* aqueous [CuF(OH)(H₂O)₃] complex, square pyramidal, doublet: ωB97M-V/SMD//B3LYP-D4 with no outer waters HOMO energy -9.969 eV, LUMO energy (may be a diffuse state) -0.035 eV, continuum solvation energy -151.6 kJ/mol, dipole moment 5.11 D
* an adlayer of PF3 on Si-terminated IrSi(011) (axes b < a < c), 1.57 nm² cell: RPBE//rev-vdW-DF2 (remark: not checked against measurements) mean adsorption energy per adsorbate (negative if bound) (0.6 per nm²) -0.70 eV, mean adsorption energy per adsorbate (negative if bound) (1.3 per nm²) -0.71 eV, mean adsorption energy per adsorbate (negative if bound) (1.9 per nm²) -0.70 eV, mean adsorption energy per adsorbate (negative if bound) (2.5 per nm²) -0.70 eV, mean adsorption energy per adsorbate (negative if bound) (3.2 per nm²) -0.60 eV, mean adsorption energy per adsorbate (negative if bound) (3.8 per nm²) -0.52 eV
* amorphous HfO₂ with 6.7×10¹⁴ OH/cm², tetrakis(ethylmethylamido)hafnium adsorbed on a full inhibitor layer of trimethoxy(propyl)silane (bound by Si(nPr)(OMe)3 + H* → SiC5H13O2* + CH4O; 2.5 per nm²), less one molecule per cell,, lateral cell area: 1.19 nm²: rev-vdW-DF2//r2SCAN+rVV10 (remark: not checked against measurements; crowded by its periodic images; one patch of a glass that a learned potential made) molecular adsorption energy (negative if bound) -0.88 eV
* the reaction CCHCH2O* + O* → CCHCHO* + OH* on Co(0001): harmonic transition-state theory on r2SCAN+rVV10//rev-vdW-DF2 (remark: the same calculation in rev-vdW-DF2 missed its lab check on barriers) log10 of the forward rate constant in s⁻¹ (200 °C, per site at unit coverages) 2.9, log10 of the forward rate constant in s⁻¹ (300 °C, per site at unit coverages) 4.7, log10 of the forward rate constant in s⁻¹ (400 °C, per site at unit coverages) 6.0, log10 of the backward rate constant in s⁻¹ (300 °C, per site at unit coverages) 4.8
* gas-phase ion-pair formation e⁻ + AlMe(iPr) → Al(iPr)⁺ + CH3⁻ + e⁻: r2SCAN-D4//ωB97X-D3(BJ) (remark: not checked against measurements) thermochemical threshold energy at 0 K 9.15 eV
* cubic ScNi₂In (Fm3̄m): LAK (remark: not checked against measurements) ballistic conductance per area (across the (001) plane) 0.719 ×10¹⁵ S/m², ballistic conductance per area (across the (110) plane) 0.814 ×10¹⁵ S/m², ballistic conductance per area (across the (111) plane) 0.878 ×10¹⁵ S/m², ballistic conductance per area (mean over all planes) 0.810 ×10¹⁵ S/m²
* substitutional In at a top-layer Ni site of the Ni-terminated δ-Ni₂Si(100) surface, lattice parameters b < a < c, In moves off the lattice site on relaxation: RPBE on rescaled rev-vdW-DF2 geometries (remark: the same calculation in rev-vdW-DF2 missed its lab check on pure metals) segregation energy (from the like site 4.4 Å deep, negative if this site is favored) -2.77 eV
* interstitial H near the interface of SiO2 on Si(001) under 1.5% biaxial tension, amorphous SiO₂ layer, 0.4 Å away from interface 1, bonded to 1 silicon when the charge is +1 and to 1 hydrogen when it is -1: TASK (remark: one site in one model; includes a wider rearrangement of the stack; the defect moves or rebonds away from this site; not converged with the cell's size; its depth differs with its charge; the same calculation in HSE06 missed its lab check) transition level above valence band of Si (+1/-1) 0.45 eV
* low-density amorphous InGaZnO₄ (5.24 g/cm³), O atom (bonded to 1 In and 2 Zn; 2.74 Å from the defect) at interstitial H (charge -1; as H on metal; nearest metals Ga at 1.6 Å, Zn at 1.7 Å, In at 3.3 Å, Ga at 3.4 Å and In at 3.4 Å): r²SCAN (remark: not checked against measurements; a learned potential made the glass; usually not the lowest form at this charge; without the cell's charged background, about 0.2 eV higher per unit of positive charge; with the core hole its sign may differ) initial-state O 1s binding-energy shift (relative to its element's mean in the defect-free film) -0.55 eV, initial-state O 1s binding-energy shift (relative to the same atom without the defect) -0.10 eV
* the reaction CH3N(CH)CH3* → CH3N(C)CH3* + H* on Al/Rh-terminated RhAl(110): r2SCAN+rVV10//rev-vdW-DF2 (remark: the same calculation in rev-vdW-DF2 missed its lab check) activation barrier from the adsorbed reactant 0.42 eV
* 6-cation-layer free-standing (100) slab of C2/m θ-Al₂O₃, orientation given in the axes of a 11.8 × 2.9 × 5.6 Å cell, both faces clean: r2SCAN+rVV10 (remark: the same calculation in HSE06 missed its lab check; the k-mesh can miss a band edge) ionisation energy (from the bulk band edge, mean of both faces) 7.03 eV
* Mo(CO)₅ + HCl → MoHCl(CO)₅ (gas phase, oxidative addition): transition-state theory with Eckart tunneling on PBE0-D3(BJ)//ωB97X-D3(BJ) (remark: the same calculation in ωB97M-V missed its lab check on rates; part of the path wasn't followed, so the barrier may be higher; overstated, as the saddle lies below the reactants; may be far slower at low pressure) log10 of the rate constant in cm³ molecule⁻¹ s⁻¹ (100 °C, high-pressure limit) -12.3, log10 of the rate constant in cm³ molecule⁻¹ s⁻¹ (200 °C, high-pressure limit) -12.3, log10 of the rate constant in cm³ molecule⁻¹ s⁻¹ (300 °C, high-pressure limit) -12.4, log10 of the rate constant in cm³ molecule⁻¹ s⁻¹ (400 °C, high-pressure limit) -12.3
* O-vacancy defect in amorphous In₂O₃: HSE (remark: a learned potential made the glass; not checked against measurements) standard deviation over sites of the lowest single-hop barrier (charge +2, the vacancy moves) 0.30 eV
* planar-constrained hexagonal h-GaN with 16.7% of the cations replaced by Y, lattice-matched in plane to wurtzite (0001), biaxially strained by 0%, one SQS supercell (Ga₄₀Y₈N₄₈): r2SCAN+rVV10 (remark: not checked against measurements) energy relative to the wurtzite film 446.6 meV per formula unit
* a shorted capacitor of polar (Pca21) HfO2 (001) between Hf(0001) electrodes, 8 cation planes thick, hcp Hf strained to fit the film, abrupt single-domain model, polarization counted from cubic fluorite: r2SCAN+rVV10 (remark: not checked against measurements) lower principal strain of the electrode to fit the film (positive if tensile) -5.6 %, higher principal strain of the electrode to fit the film (positive if tensile) -5.3 %
* Pnma Rh2Si(010) under a thin melt-quenched SiO2 layer, layer with 37 atoms nm⁻², mean of 2 structures, cell cross-section 80 Å²: r²SCAN (remark: a learned potential made the layer) mean Rh-O bond length between added atoms and the substrate 2.44 Å, mean Rh-Si bond length between added atoms and the substrate 2.50 Å, mean Si-O bond length between added atoms and the substrate 1.71 Å
* O atom elimination from WO₂I upon gas-phase electron capture to leave the WOI⁻ anion: PBE0-D3(BJ)//ωB97X-D3(BJ) (remark: not checked against measurements; a ground state's spin is unsure) thermochemical threshold energy at 0 K 5.22 eV
* the gas-phase dissociation HfCp(NMe2)⁺ (rearranged) → HfCp⁺ + NMe2: ωB97M-V//ωB97X-D3(BJ) (remark: not checked against measurements; a ground state's spin is unsure; spin-contaminated) dissociation energy at 0 K 4.28 eV
* free-electron attachment to gas-phase Sn(SiH₃) producing the atomic tin anion and neutral SiH₃: PBE0-D3(BJ)//ωB97X-D3(BJ) (remark: not checked against measurements) thermochemical threshold energy at 0 K 0.92 eV
* diamond cubic Si (Fd3̄m), Bi on a lattice site, total magnetization (μB): 0 for q = +1, 1 for q = 0: DD-r2SCAN (remark: depends on the cell's size; from an extrapolated curve; such barriers missed their lab check, and real ones can be far lower) classical capture barrier from the configuration-coordinate curves (electron capture at charge +1) 0.16 eV
* gas-phase reaction InCl2(NHiPr) → InCl2(NH2) + propene: transition-state theory on PBE0-D3(BJ) (remark: not checked against measurements) log10 of the high-pressure rate constant in s⁻¹ (200 °C) -14.7, log10 of the high-pressure rate constant in s⁻¹ (300 °C) -9.8, log10 of the high-pressure rate constant in s⁻¹ (400 °C) -6.3
* ThCr2Si2-type YIr₂Si₂, (101) single crystal, transport along [010], fully diffuse surface scattering (p = 0): r2SCAN + a Boltzmann size-effect model (remark: not checked against measurements; its bulk resistivity comes from a calculation that missed its lab check) thin-film resistivity at 295 K (5 nm thick) 48.7 μΩ cm, thin-film resistivity at 295 K (10 nm thick) 37.2 μΩ cm, thin-film resistivity at 295 K (20 nm thick) 30.9 μΩ cm
* gaseous Me2NNH2, name: 1,1-dimethylhydrazine: ωB97M-V//ωB97X-D3(BJ) change in the cation's energy on relaxing from the neutral's geometry -1.62 eV
* In substitutional at the Mo site of freestanding single-layer 2H-MoS₂: dielectric-dependent range-separated hybrid r2SCAN (remark: such values missed their lab check) transition level above valence band (+1/0) 0.45 eV, transition level below conduction band (+1/0) 2.30 eV, transition level relative to the vacuum level (+1/0) -6.21 eV, transition level above valence band (0/-1) 1.64 eV, transition level below conduction band (0/-1) 1.11 eV, transition level relative to the vacuum level (0/-1) -5.02 eV
* O_i defect in amorphous In-Zn oxide, cation ratio In:Zn = 1:2, at a site where it rests at charge 0 as a peroxide ion, with O bonded to Zn at 1.97 Å, In at 2.09 Å, and O bonded to Zn at 2.06 Å, Zn at 2.12 Å, Zn at 2.18 Å: HISS (remark: a learned potential made the glass; not checked against measurements, and a related check on crystals missed; a single hole may be bound too weakly; one site in one model; a lower form of another sort isn't counted) transition level below conduction band (0/-1) 0.44 eV, transition level below conduction band (-1/-2) 1.19 eV, transition level above valence band (0/-1) 2.46 eV, transition level above valence band (-1/-2) 1.72 eV
* neutral P atom interacting with a neutral Ge atom in vacuum, energy: CM frame, scattering: classical, potential: repulsive part, state: lowest found: scalar-relativistic PBE0 (remark: not checked against measurements) momentum-transfer cross section (at 100 eV) 3.26 Å², momentum-transfer cross section (at 300 eV) 1.89 Å², momentum-transfer cross section (at 1000 eV) 0.975 Å², momentum-transfer cross section (at 3000 eV) 0.456 Å²
* w-ZnO:Mg with Mg at 50% of cation sites, (0001) epitaxial film, biaxial strain of -1%, alloy modelled by one Zn₂₄Mg₂₄O₄₈ SQS, spatially uniform P reversal passing through hexagonal BN-like layers: HSE06 on r2SCAN+rVV10 geometries computed band gap (at the transition state) 4.17 eV
* the gas-phase dissociation SnHI3 → SnI3 + H: PBE0-D3(BJ)//ωB97X-D3(BJ) (remark: not checked against measurements) bond dissociation energy at 0 K 2.52 eV
* Ir(111), with a quarter layer of O in fcc hollows (2×2), C atom (bonded to 3 H and C; 1.8 Å above the adsorbate-free surface's top heavy atom) of intact adsorbed C2H6, coverage 0.98 per nm²: PBEsol ΔSCF on r2SCAN+rVV10 geometries core-level C 1s binding energy (from the Fermi level, calibrated to one measured line) 283.46 eV
* gas-phase protolysis Cu(acac)2 + HCOOH → Cu(HCOO)(acac) + Hacac, Hacac: acetylacetone (enol), acac: acetylacetonate: ωB97X-D3(BJ) Cu-O distance (new bond in the first product) 2.02 Å, Cu-O Mayer bond order (new bond in the first product) 1.08, Hirshfeld charge on the Cu in the first product 0.67 e, H-O distance (new bond in the second product) 1.01 Å, H-O Mayer bond order (new bond in the second product) 0.86
* Pca2₁ Hf₀.₅Zr₀.₅O₂ with 3.12% Ca on cation sites, compensated by vacancies on 1.56% of O sites, in-plane cell vectors of the polar phase's (001) plane scaled by -3% biaxial strain, own orientation of lowest energy, one special quasi-random Zr₁₆Hf₁₅CaO₆₃ cell: HSE06 on r2SCAN+rVV10 geometries (remark: not checked against measurements) computed band gap (counting any defect levels) 5.19 eV
* amorphous InGaZnO_x (In/Ga/Zn molar ratio 1/3/6), Zn atom (bonded to 4 O at 1.88 to 2.02 Å), defect-free, melt-quenched sample 4: r²SCAN (remark: such values missed their lab check; a learned potential made the glass) quadrupole coupling C_Q of ⁶⁷Zn 13.9 MHz, field-gradient asymmetry η 0.41